formula & space group & method & result \\
\hline
RaMnCl5 & Cc & r²SCAN+U+rVV10 & electron DOS effective mass 9.3 mₑ; effective density of states at the conduction band edge at room temperature 7.1e+20 cm⁻³; energy of the next same-spin conduction band above the lowest conduction band 0.00 eV; hole effective mass 3.9 mₑ; valence-band density-of-states effective mass 9.3 mₑ; N$_{V}$ (300 K) 7.1e+20 cm⁻³ \\
RbZnCl3 & Cmc21 & r²SCAN+rVV10 & effective electron mass in the a direction 0.39 mₑ; electron mass parallel to the b-axis 0.45 mₑ; c-axis electron effective mass 0.48 mₑ \\
MgPd$_{5}$Zn$_{2}$ & I4/mmm & r²SCAN & closest Pd–Zn contact distance 2.59 Å; closest Mg–Pd contact distance 2.78 Å; nearest-neighbour spacing d(Pd–Pd) 2.78 Å \\
Pt2Cu3Ga & C2/c & r²SCAN & ε$_{2}$^inter(0.5 eV) 34; ε$_{2}$^inter(0.75 eV) 20; ε$_{2}$^inter(1 eV) 23; ε$_{2}$^inter(1.25 eV) 22; ε$_{2}$^inter(1.5 eV) 24; ε$_{2}$^inter(2 eV) 18 \\
Gd2Zn6Ge3 & P-62m & r²SCAN & magnetization M 0.00 Bohr magnetons per atom \\
La$_{4}$Pt$_{3}$Te & P6$_{3}$/mmc & r²SCAN & single-crystal elastic constant C11 105 GPa; single-crystal elastic constant C12 50.1 GPa; single-crystal elastic constant C13 54.8 GPa; single-crystal elastic constant C33 108 GPa; single-crystal elastic constant C44 33.5 GPa \\
Cs$_{2}$RbPb$_{2}$Cl$_{7}$ & I4/mmm & r²SCAN+rVV10 & absolute value of eQV_zz/h at the rubidium nucleus 2.24 MHz; highest nuclear quadrupole resonance frequency of rubidium 1.12 MHz; principal EFG component V$_{zz}$ at the Pb site -4.39 ×10²¹ V/m²; η of the EFG at Pb 0.00 \\
MgCd$_{2}$PuO$_{6}$ & R3 & r²SCAN & magnetization M 0.20 Bohr magnetons per atom \\
CrMn$_{6}$Ga$_{3}$ & P2$_{1}$/m & r²SCAN & closest Cr–Mn contact distance 2.62 Å; closest Mn–Ga contact distance 2.66 Å; nearest-neighbour spacing d(Mn–Mn) 2.69 Å \\
MgPdGa & Pnma & r²SCAN & intraband plasma frequency 5.24 eV; rms Fermi velocity ⟨v_F²⟩^(1/2) 7.63 ×10⁵ m/s; interconnect figure of merit ρλ 14.4 ×10⁻¹⁶ Ω m²; smallest principal plasma frequency 4.01 eV; maximum Drude plasma frequency 6.59 eV; ρ$_{0λ}$ along the best axis 9.14 ×10⁻¹⁶ Ω m² \\
K2NiPd3F12 & P1 & r²SCAN+U & formation energy from the elements -1.98 eV per atom \\
Cs2TeS4 & C2/m & r²SCAN+rVV10 & nearest-neighbour spacing d(S–S) 2.07 Å; closest Te–S contact distance 2.72 Å; closest Cs–S contact distance 3.54 Å \\
Au$_{2}$SbTe & R3m & r²SCAN & reflectivity at 450 nm 73 %; reflectivity at 550 nm 77 %; reflectivity at 633 nm 76 %; reflectivity at 650 nm 75 % \\
SrPd$_{3}$Tl$_{2}$ & P6/mmm & r²SCAN & N(E$_{F}$) including spin-orbit coupling 0.23 per eV per atom \\
YMg2Zn9 & R-3m & r²SCAN & single-crystal elastic constant C11 143 GPa; single-crystal elastic constant C12 60.9 GPa; single-crystal elastic constant C13 42.1 GPa; single-crystal elastic constant C33 169 GPa; single-crystal elastic constant C44 47.6 GPa; single-crystal elastic constant C14 14.3 GPa \\
NiAs-type cobalt monoantimonide & - & r²SCAN & N(E$_{F}$) including spin-orbit coupling 0.50 per eV per atom \\